Calculated properties

RuCo2NiRh2Al6 in Pmm2, no. 25 by PBEsol+DMFT -> largest paramagnetic-state d-shell local moment at long times 0.162 μ_B, largest instantaneous d-electron local moment 1.356 μ_B, quasiparticle mass enhancement 1.254